Task: estimate the rev-vdW-DF2 result for C3GePb4 [P3m1].
Answer: formation energy from the elements 1.3 eV atom⁻¹

Task: estimate the DFT-PBEsol result for Cd2MgTe4Zn [Aem2] (remark: doubtful: it includes the strain energy of another functional's geometry).
Answer: formation energy from the elements -0.5 eV atom⁻¹